HSE06 predicts that the Ca₂GeSiZn₂ (112̄0) surface in P6̄m2 (film 6.3 angstroms in thickness) has a N(E) within ~0.2 eV of E_F of 0.212 states/eV per atom.